{"compound": "MgZnO2", "space_group": "R-3m", "system": "+2% uniaxial strain along [0001], other dimensions held", "method": "r2SCAN", "lowest zone-center optical phonon frequency (negative if imaginary) [1/cm]": 103.4, "mean clamped-ion dielectric constant": 3.795, "direction-averaged n(0)": 1.948, "birefringence (ne − no)": -0.018}
{"compound": "Hg2SeTe", "space_group": "R3m", "method": "SevenNet-l3i5 (machine-learned potential)", "lowest zone-center optical phonon frequency (negative if imaginary) [1/cm]": 19.85}
{"compound": "CuI", "space_group": "P4/nmm", "system": "+2% uniaxial strain along [110]", "method": "LDA", "lowest zone-center optical phonon frequency (negative if imaginary) [1/cm]": 35.49}
{"compound": "Mg₂GaVP₄", "space_group": "I-4, no. 82", "method": "r2SCAN", "lowest zone-center optical phonon frequency (negative if imaginary) [1/cm]": 96.12}
{"compound": "CaMgZnN₂", "space_group": "P2/c, no. 13", "method": "PBE", "lowest zone-center optical phonon frequency (negative if imaginary) [1/cm]": 91.12}
{"compound": "TiSiO4", "space_group": "I-4", "method": "rigid-ion Morse (force field)", "lowest zone-center optical phonon frequency (negative if imaginary) [1/cm]": 79.07}
{"compound": "Sr₂HfMnO₆", "space_group": "P4/mmm, no. 123", "method": "PET-OMat-S (machine-learned potential)", "remark": "not the ground state", "lowest zone-center optical phonon frequency (negative if imaginary) [1/cm]": 73.75}
{"compound": "Al₃SbAs₂", "space_group": "P3m1, no. 156", "system": "shear strain of +2.25% between the [11-20] and [1-100] directions", "method": "PET-OMat-S (machine-learned potential)", "lowest zone-center optical phonon frequency (negative if imaginary) [1/cm]": 51.64}
{"compound": "Nb₂AsP₃", "space_group": "Cm, no. 8", "method": "MACE-MPA-0 (machine-learned potential)", "lowest zone-center optical phonon frequency (negative if imaginary) [1/cm]": 131.1}
{"compound": "Au₂AgPd", "space_group": "P-6m2, no. 187", "method": "SevenNet-l3i5 (machine-learned potential)", "lowest zone-center optical phonon frequency (negative if imaginary) [1/cm]": 41.45}
{"compound": "RbCaHfNbO6", "space_group": "F-43m", "method": "PBEsol", "lowest zone-center optical phonon frequency (negative if imaginary) [1/cm]": -166.7}
{"compound": "SnSi₇", "space_group": "Pmm2, no. 25", "system": "same cell size and shape as GeSi₇", "method": "GFN1-xTB (tight binding)", "lowest zone-center optical phonon frequency (negative if imaginary) [1/cm]": 55.26}
{"compound": "TiSiC₂", "space_group": "P3m1, no. 156", "method": "PBEsol", "lowest zone-center optical phonon frequency (negative if imaginary) [1/cm]": 86.64}
{"compound": "NaMg₄LaSb₄", "space_group": "P2/m, no. 10", "method": "PBEsol", "lowest zone-center optical phonon frequency (negative if imaginary) [1/cm]": 58.12}
{"compound": "InGaSSe", "system": "freestanding sheet, under an in-plane biaxial strain of +3%", "method": "PET-OMat-S+D3(BJ) (machine-learned potential)", "lowest zone-center optical phonon frequency (negative if imaginary) [1/cm]": 46.66}
{"compound": "In₄P₂AsSb", "space_group": "P-4m2, no. 115", "method": "PBE+D3(BJ)", "lowest zone-center optical phonon frequency (negative if imaginary) [1/cm]": 50.16}
{"compound": "half-Heusler yttrium platinum antimonide", "system": "-2% isotropic strain within the (001) plane", "method": "PET-OMat-S (machine-learned potential)", "lowest zone-center optical phonon frequency (negative if imaginary) [1/cm]": 126.2}
{"compound": "K₂TaNbO₆", "space_group": "P4/mmm, no. 123", "system": "under uniaxial strain of +4.5% in the [100] direction", "method": "PET-OMat-S (machine-learned potential)", "lowest zone-center optical phonon frequency (negative if imaginary) [1/cm]": -356.1}
{"compound": "hcp silver", "system": "under uniaxial strain of +1% in the [0001] direction", "method": "SCC-DFTB (tight binding)", "lowest zone-center optical phonon frequency (negative if imaginary) [1/cm]": 39.06}
{"compound": "ZrSiC₂", "space_group": "P3m1, no. 156", "method": "PBEsol", "lowest zone-center optical phonon frequency (negative if imaginary) [1/cm]": 19.54}
{"compound": "Ga2SeS", "system": "sheet", "method": "CHGNet 0.3.0 (machine-learned potential)", "lowest zone-center optical phonon frequency (negative if imaginary) [1/cm]": 15.83}
{"compound": "HfZr2Ti2N5", "space_group": "R-3m", "method": "SevenNet-l3i5 (machine-learned potential)", "lowest zone-center optical phonon frequency (negative if imaginary) [1/cm]": 78.65}
{"compound": "Ca₄ZnO₅", "space_group": "I4/m, no. 87", "method": "MACE-MPA-0 (machine-learned potential)", "lowest zone-center optical phonon frequency (negative if imaginary) [1/cm]": -131.3}
{"compound": "ZnGeN₂ (zinc germanium nitride)", "space_group": "R3m, no. 160", "system": "under uniaxial strain of +1% in the [0001] direction", "method": "PET-OMAD-S+D3(BJ) (machine-learned potential)", "lowest zone-center optical phonon frequency (negative if imaginary) [1/cm]": 117.6}